DFT results

[r2SCAN+rVV10] bare W(110), surface W atom (bonded to 10 W, and to 2 C and Pt of the adsorbate; 0.1 Å above the adsorbate-free surface's top heavy atom) beside reacted Pt(MeCp)Me3 (split into C8H13Pt (on W) and CH3 (on W)), coverage 0.88 per nm² (remark: other products may be lower): smallest bonded W–W distance = 2.72 Å, maximum W–W bond length = 3.23 Å, d_min(W_surf–C_ads) = 2.22 Å, maximum W–C bond distance to the adsorbate = 2.36 Å, length of the W-Pt bond to the adsorbed species = 2.83 Å